HSE06 run on FrLiTe (P4/nmm) finished: computed smallest direct gap = 2.75 eV, computed Eg^SOC = 2.33 eV, computed Eg^dir (with SOC) = 2.44 eV
HSE06 run on NaBaPuCl6 (P-31c) finished: computed smallest direct gap = 3.72 eV